Compound	Space group	System	Method	Remark	Result
non-crystalline In–Ga–Zn oxide with [In]:[Ga]:[Zn] = 2:1:3	-	O vacancy holding one H (charge 0; with one electron trapped on metals)	LAK on r2SCAN geometries	not checked against measurements; a learned potential made the glass; such forms are almost never the stable ones; most sites may ionize in a larger cell	SD of the complete ESR hyperfine pattern from In, Ga and H (6-site average) 260.0 mT; σ of the entire EPR pattern (In, Ga and H hfs), min of 6 sites 67.2 mT; highest root-mean-square width of the overall ESR hyperfine envelope from In, Ga and H nuclei among 6 sites 550.8 mT; 1σ scatter over 6 sites in the square root of the second central moment of the full ESR spectrum from In, Ga and H hyperfine splittings 166.0 mT
elementary step Mo(NH$_{3}$)Cl$_{3}$* → MoCl$_{3}$* + NH$_{3}$* on the Mo/N termination of β-Mo$_{2}$N(001)	-	-	RPBE//rev-vdW-DF2	the barrier may be far too high, as the path may not begin at the reactant's lowest pose	E$_{TS}$ − E$_{IS}$, with the adsorbed reactant as initial state 0.91 eV
gas-phase reaction AsH → As + H	-	-	a collision-limit estimate on CCSD(T)//PBE0-D3(BJ)	not checked against measurements	log10 of an upper bound on the high-pressure rate constant in s⁻¹ at 200 °C -14.4; log10 of an upper bound on the high-pressure rate constant in s⁻¹ at 300 °C -9.3; log10 of an upper bound on the high-pressure rate constant in s⁻¹ at 400 °C -5.7
reaction Ru(CH2CHCH2)2(cod)(g) + 14 O2(g) → Ru(s) + 14 CO2(g) + 11 H2(g)	-	cod: 1,5-cyclooctadiene	rev-vdW-DF2	this method missed its lab check, putting depositions too far uphill	reaction energy (electronic) -54.74 eV; Δ$_{r}$G at 200 °C, p$_{i}$ = 1 bar for every gas -62.20 eV; Δ$_{r}$G at 300 °C, p$_{i}$ = 1 bar for every gas -63.41 eV; Δ$_{r}$G at 400 °C, p$_{i}$ = 1 bar for every gas -64.66 eV
ZrO$_{2}$($\bar{1}$11) (monoclinic, clean surface)	-	ordered monolayer of the carboxylic acid C9H18O2 (R-COOH → RCOO* + H*, R = octyl, H* on a surface anion)	rev-vdW-DF2	not checked against measurements; a small difference, which magnifies errors	ΔE per added molecule (2.25 → 4.51 molecules/nm², ΔE < 0 favorable) -2.0 eV
wurtzite-structure (B4) CoO(0001) with 5.7 bridging OH per nm², standing in for the native oxide of cobalt	-	bis(ethylcyclopentadienyl)ruthenium adsorbed on a full inhibitor layer of acetylacetone (enol) (bound by Hacac + OH* → C5H7O2* + H2O; 2.8 per nm²), less one molecule per cell,, 1.40 nm² surface unit cell, gas-phase pressure of 10 Pa	transition-state theory on rev-vdW-DF2//r2SCAN+rVV10	not checked against measurements; this method nearly closes the oxide's gap; with estimated vibrations	log10 of the equilibrium site occupancy (fraction of sites) by the intact molecule at 250 °C, neglecting reactions -8.4
single Mo self-adatom on Mo(110) under 3% biaxial compression	-	-	transition-state theory on r2SCAN+rVV10	not checked against measurements	single-path hopping rate in the most favorable direction at 25 °C 260 s⁻¹; single-path hopping rate in the most favorable direction at 100 °C 25000 s⁻¹; single-path hopping rate in the most favorable direction at 250 °C 4.7e+06 s⁻¹; single-path hopping rate in the most favorable direction at 400 °C 8.6e+07 s⁻¹
stack of α-In2Se3 (fourfold side down), α-In2Se3 (fourfold side down) and α-In2Se3 (fourfold side up) (bottom to top) in AbBcA CaAbC BaCcB stacking	-	sites labeled bottom to top, uppercase for anions and lowercase for cations	LDA	not checked against measurements; rough, as the gap is nearly or fully closed	VB edge position relative to E$_{vac}$ on the upper side -5.099 eV; E$_{C}$ − E$_{vac}$,top -5.217 eV
corundum (Al$_{2}$O$_{3}$)	-	nickel in an interstitial position	DD-RSH-CAM	a lower state may be missing; this method missed its lab check on levels	PL band width W(300 K) for hole capture by the +1 state 0.89 eV
electron-impact cracking of CoF(OH) gas to CoF⁺ + OH + 2e⁻	-	-	B2GP-PLYP-D3(BJ)//ωB97X-D3(BJ)	not checked against measurements; an electronic state is unsure	thermodynamic energy threshold E$_{thr}$ at 0 K 12.88 eV
the gas-phase dissociation ZnEt(NCO)⁻ → Zn(NCO)⁻ + C2H5	-	-	ωB97M-V//ωB97X-D3(BJ)	not checked against measurements	dissociation energy (T = 0 K) 1.08 eV
decomposition of surface-bound CH$_{3}$OH to surface-bound CH$_{3}$O and hydrogen adatom on Ni(111)	-	-	rev-vdW-DF2	not checked against measurements	ΔE$_{r}$ (each adsorbed species calculated separately) -0.59 eV
dissociative (e,2e) reaction of gas-phase TaHCl leading to neutral TaH and the Cl⁺ ion	-	-	CCSD(T)//ωB97X-D3(BJ)	not checked against measurements; includes a large, rough spin-orbit shift; a ground state's spin is unsure	thermodynamic energy threshold E$_{thr}$ at 0 K 17.62 eV
AlN	#186	ordered substitutional alloy with Be occupying 1/8 of the Al sites, wurtzite-type, uncharged Al$_{7}$BeN$_{8}$ cell in space group P3m1, under pure shear stress along [$\bar{1}$2$\bar{1}$0] on (10$\bar{1}$0), remaining stresses relaxed	r2SCAN	-	length of the most stretched Be–N bond at 0% shear strain 1.815 Å; length of the most stretched Be–N bond at 1.4% shear strain 1.819 Å; length of the most stretched Be–N bond at 3.5% shear strain 1.837 Å; length of the most stretched Be–N bond at 7% shear strain 1.865 Å; length of the most stretched Be–N bond at 10.5% shear strain 1.898 Å; length of the most stretched Be–N bond at 14% shear strain 1.945 Å
NiSi	#62	off-center F on the Ni site	r2SCAN	-	relaxation volume in a 192-site supercell 5.1 Å³; separation between the defect atom and its nearest Si neighbour 1.81 Å; distance of the F defect atom from the centre of its site 1.05 Å; net atomic charge of the F defect atom from Bader analysis -1.00 e
H–Nb pair (neutral atoms, isolated)	-	lowest state found, φ defined by V(r) = (Z_1Z_2e²/4πε_0r)φ(r)	scalar-relativistic r2SCAN	not checked against measurements	screening function at an interatomic distance of 0.05 Å 0.663; screening function at an interatomic distance of 0.07 Å 0.582; screening function at an interatomic distance of 0.1 Å 0.487; screening function at an interatomic distance of 0.125 Å 0.423; screening function at an interatomic distance of 0.15 Å 0.368; screening function at an interatomic distance of 0.2 Å 0.285
initially bare Ge(100), with buckled dimers (p(2×2)), after adsorbing 7.8 H per nm²	-	removal of one surface atom as GeH2(g), 1.28 nm² cell	HSE06//r2SCAN+rVV10	not checked against measurements; a rebuilt layer, which a real surface needn't reach; an upper bound	lowest-energy removal cost among the sites examined, any ligands taken off the surface 3.72 eV
bare tetragonal W2N(001), of the β-Mo2N type	-	surface W atom (bonded to 2 N; 0.4 Å below the surface's top heavy atom; one of 8 alike)	r2SCAN+rVV10	the surface is metastable, as it has a lower form	bond length d(W-N) 2.17 Å
A-La$_{2}$O$_{3}$	-	hydrogen-oxygen pair ($\mathrm{H_{i}}$–$\mathrm{O_{i}}$), most stable geometry for each charge state	r2SCAN	not checked against measurements	lowest eigenvalue of the elastic dipole tensor in charge state -1, with the Fermi level at the VBM (positive for lattice expansion) 12.2 eV; middle eigenvalue of the elastic dipole tensor, charge state -1, E$_{F}$ at the valence band maximum (positive for lattice expansion) 15.4 eV; largest elastic dipole eigenvalue at charge -1, Fermi energy at the valence-band maximum (positive if the lattice expands) 26.5 eV
SiON wet-etch step in which OH⁻ cleaves the Si-O bond of the model cluster Si(NH$_{2}$)$_{3}$-OSiH$_{3}$ in water	-	associative pathway, 3 additional explicit waters, etchant concentration 1 mol/L	DLPNO-CCSD(T)/CBS//B3LYP-D4 plus ωB97M-V/SMD solvation	this method missed its lab check	Gibbs free energy barrier at 25 °C (largest rise from the reactants or any preceding minimum) 72.2 kJ/mol; log₁₀(k$_{TST}$/s⁻¹) per bond (25 °C, [etchant] = 1 M) 0.2
gaseous tris(cyclopentadienyl)yttrium (YCp3)	-	Y atom (bonded to 15 C), single molecule in vacuum	r2SCAN ΔSCF on r2SCAN+rVV10 geometries	its lab check passed, but lacked some of these elements; its calibration, in a metal, may not carry over; less sure for a transition metal in a compound	Y 3d5/2 binding energy (referenced to the vacuum level, calibrated to one measured line) 162.67 eV
amorphous InGaZnO$_{4}$	-	O atom (bonded to 1 In, 1 Ga and 2 Zn; to 1 In, 2 Ga and 1 Zn without the defect; 2.18 Å from the defect) at an O vacancy holding one H (charge +1; as H on metal; the missing O was bonded to 1 In, 1 Ga and 2 Zn; nearest metals Ga at 1.9 Å, Zn at 2.3 Å, Zn at 2.4 Å, In at 2.5 Å and Zn at 3.2 Å)	r2SCAN	such values missed their lab check; a learned potential made the glass	C_Q(¹⁷O) 3.30 MHz; quadrupole asymmetry parameter η 0.45
amorphous GaZnO_x (Ga/Zn = 1/5)	-	60 Zn atoms, defect-free, melt-quenched sample 1	r2SCAN with semicore states	such values missed their lab check; a learned potential made the glass	average magnitude of the ⁶⁷Zn quadrupole coupling constant C_Q over all Zn atoms 23.1 MHz; ⁶⁷Zn QCC C_Q (mean magnitude over the 3 atoms with oxygen coordination number 3) 53.6 MHz; ⁶⁷Zn QCC C_Q (mean magnitude over the 54 atoms with oxygen coordination number 4) 21.5 MHz; ⁶⁷Zn QCC C_Q (mean magnitude over the 3 atoms with oxygen coordination number 5) 20.4 MHz
HCOOH on OH/H-terminated Si(100)-(2×1), one of each per dimer, with the OH groups all on one side of the dimer row	-	adsorbed as the whole molecule, 0.85 per square nanometre	r2SCAN+rVV10	at best metastable, as a reacted form is lower in r2SCAN+rVV10	q$_{ads}$ (Bader, net) -0.03 e; adsorption-induced change in vacuum level, ΔE$_{vac}$ 0.04 eV
Si0.5Ge0.5(100)-(2×1), with one H on each dimer atom	-	band of the bend of GeH bonded to Ge and two Si (2 modes per cell) at the reacting site before the step Si-H* + Hf(NMe2)4 → Si-Hf(NMe2)3* + HNMe2, 1.2 nm² cell	rev-vdW-DF2	one random arrangement of the alloy	harmonic band position averaged over modes with intensities as weights 534 cm^-1
HfO$_{2}$ (polar orthorhombic Pca2₁) doped with Ba on 3.12% of the cation sublattice and charge-balanced by vacancies on 1.56% of O sites	-	(111) film, 0% biaxial strain, Hf$_{31}$BaO$_{63}$ SQS cell, homogeneous polarization switching via Pbcm with O crossing the cation planes	LDA	the same calculation in r2SCAN+rVV10 missed its lab check; real films switch at far lower fields	intrinsic E$_{c}$ from the steepest slope of the path (forward) 22.1 MV/cm; intrinsic E$_{c}$ from the steepest slope of the path (backward) 19.9 MV/cm
gas-phase reaction CH2CHCHCCH2 → CH2CHCHCCH + H	-	-	a collision-limit estimate on r2SCAN-D4//PBE0-D3(BJ) with Lindemann falloff	not checked against measurements	log k upper limit (base 10, k in s⁻¹) at 300 °C and 100 Pa N$_{2}$ -13.5
gaseous PH2(NHMe)	-	name: (methylamino)phosphine	ωB97M-V without VV10//ωB97X-D3(BJ)	not checked against measurements	average static electronic dipole polarizability 7.53 Å³
O-deficient, Mg-doped monoclinic HfO$_{2}$ (P21/c), 3.12% of cation sites holding Mg and 1.56% of O sites empty for charge neutrality	-	Hf$_{31}$MgO$_{63}$ SQS supercell, one configuration, matched to the polar phase's (111) plane at +1% biaxial strain, own lowest-energy orientation	r2SCAN	not checked against measurements	mean static relative permittivity at constant strain 18.3; static permittivity normal to the film at fixed strain, with its long axis at about 55° to the film's normal, its twofold axis at about 55° to the film's normal and the normal within its obtuse angle 20.0; tr(ε$_{∞}$)/3 4.64; smallest principal component of the clamped static dielectric tensor 15.6; intermediate principal static dielectric constant at constant strain 19.0; highest principal static k value at fixed strain 20.3
β-Ga2O3 (C2/m) with Hf on 8.33% of the Ga sites (3.2×10²¹ cm⁻³)	-	periodic array of neutral dopants, site beside 6 O, at the undoped r2SCAN lattice, no spin-orbit coupling	TASK on r2SCAN geometries	not checked against measurements	Fermi energy measured from the bottom of the conduction band in the dopant-free host with as many added electrons and a uniform neutralizing background 1.837 eV
Cu	#225	Ag solute atom at the (111) surface, 12.4 Å terraces separated by type-A steps on unreconstructed (557), with one Ag atom adsorbed in a threefold fcc terrace hollow for every 7.6 Å of step	PBEsol	-	height h above the ideal (unrelaxed) terrace 2.00 Å; minimum Ag-Cu distance 2.53 Å
single ruthenium adatom on W(110) whose surface layer is a quarter Pd	-	-	r2SCAN+rVV10	not checked against measurements; a lower route may have been missed; a lower site may have been missed; the added element's arrangement is assumed	minimum activation energy for surface diffusion by hopping 1.488 eV; surface exchange barrier 1.525 eV